Computed values

HSE predicts that a neutral vacant phosphorus site (Va_P) in Ca4SnP [P4/mmm] (24-atom cell, from the pure elements) (remark: doubtful: it includes the strain energy of another functional's geometry) has an E_f of 4.11 eV.
r²SCAN predicts that a neutral P vacancy in AgHgPS4 [Pc] (28-atom cell, from the pure elements) (remark: doubtful: it includes the strain energy of another functional's geometry) has an E_f of 3.61 eV.
MS1 predicts that a neutral vacant silicon site (Va_Si) in CaFe2SiP [I4mm] (25-atom cell, from the pure elements) (remark: doubtful: it includes the strain energy of another functional's geometry) has an E_f of 1.19 eV.
r²SCAN gives a neutral vacant bismuth site (Va_Bi) (12-fold site) in Ba5Bi2O2 [P4/mmm] (36-atom cell, from the pure elements) an E_f of 3.77 eV.
GGA-PBEsol predicts that a neutral silver-on-hafnium antisite (Ag_Hf) in HfPd2Ag [P4/mmm] (32-atom cell, from the pure elements) has an E_f of 1.55 eV.
LDA gives a neutral antimony-on-phosphorus antisite (Sb_P) (site 1 of 3) in In4P3Sb [P1] (32-atom cell, from the pure elements) (remark: doubtful: it includes the strain energy of another functional's geometry) an E_f of 0.05 eV.
r²SCAN predicts that a neutral vacant tin site (Va_Sn) (next to 3 Ge and 1 Sn) in Sn3GeSi8 [P3m1] (48-atom cell, from the pure elements) (remark: doubtful) has an E_f of 1.98 eV.
MACE-MPA-0 (machine-learned potential) gives a neutral Mg vacancy (site 1 of 3) in Mg3Cd2HgS6 [Cm] (36-atom cell, from the pure elements) an E_f of 4.56 eV.
PET-MAD-S 1.6 (machine-learned potential) gives a neutral vacant silicon site (Va_Si) (5-fold site) in ThOsSi3 [I4mm] (25-atom cell, from the pure elements) an E_f of 1.65 eV.
HSE gives a neutral vacant lanthanum site (Va_La) in LaPtSi2 [Cmcm] (32-atom cell, from the pure elements) (remark: doubtful: it includes the strain energy of another functional's geometry) an E_f of 5.32 eV.
HSE predicts that a neutral vacant mercury site (Va_Hg) in KNaHg2Br6 [R-3] (40-atom cell, from the pure elements) (remark: doubtful: it includes the strain energy of another functional's geometry) has an E_f of 3.72 eV.
optB88-vdW predicts that a neutral vacant silicon site (Va_Si) in Sc2AlSi2 [Immm] (40-atom cell, from the pure elements) (remark: doubtful: it includes the strain energy of another functional's geometry) has an E_f of 1.67 eV.
GGA-PBEsol predicts that a neutral vacant palladium site (Va_Pd) in FeCoPd2 [I4/mmm] (32-atom cell, from the pure elements) has an E_f of 2.14 eV.
GGA-PBEsol gives a neutral vacant silicon site (Va_Si) (site 1 of 8) in GeSi4C2 [Cm] (42-atom cell, from the pure elements) an E_f of -0.86 eV.
r²SCAN gives a neutral gallium-on-indium antisite (Ga_In) (site 1 of 2) in In4GaAs5 [I-4m2] (30-atom cell, from the pure elements) an E_f of -0.05 eV.
GGA-PBEsol gives a neutral vacant iron site (Va_Fe) (site 4 of 4) in Ta2NbFe8Ga [P3m1] (36-atom cell, from the pure elements) (remark: doubtful: the cells may be in different spin or electronic states, so their differences needn't come from the stated change) an E_f of 1.53 eV.
vdW-DF2 predicts that a neutral Ir vacancy (site 1 of 3) in Ti6WIr5 [Cmmm] (36-atom cell, from the pure elements) (remark: doubtful: it includes the strain energy of another functional's geometry) has an E_f of 1.19 eV.
GGA-PBEsol gives a neutral vacant copper site (Va_Cu) in a sheet of CuAsO2 (32-atom cell, from the pure elements) an E_f of 0.25 eV.
PET-OMat-S (machine-learned potential) predicts that a neutral Ga-on-In antisite in Ti2Pd2InGa [P-6m2] (36-atom cell, from the pure elements) has an E_f of -0.72 eV.
r²SCAN+D3(BJ) predicts that a neutral vacant sulfur site (Va_S) in Sc8CN3S3 [R-3m] (30-atom cell, from the pure elements) (remark: doubtful: it includes the strain energy of another functional's geometry) has an E_f of 4.75 eV.
r²SCAN+rVV10 gives a neutral cobalt-on-iron antisite (Co_Fe) (site 5 of 5) in Fe7CoB4 [Amm2] (36-atom cell, from the pure elements) an E_f of 0.17 eV.
r²SCAN gives a neutral vacant molybdenum site (Va_Mo) (next to 2 Mo and 6 Nb) in Nb3Mo5 [Im-3m] (32-atom cell, Nb-rich) (remark: doubtful) an E_f of 3.12 eV.
PET-OMat-S (machine-learned potential) predicts that a neutral vacant indium site (Va_In) in In2TeSe [R-3m] (28-atom cell, from the pure elements) has an E_f of 0.33 eV.
r²SCAN predicts that a neutral vacant germanium site (Va_Ge) in Li2CdGe [Fm-3m] (32-atom cell, from the pure elements) has an E_f of 0.78 eV.